Computed values

According to TM, Zr3Ti3Ge2Si (P31m) has a density of states within about 0.4 eV of the Fermi level of 0.700 states/eV per atom.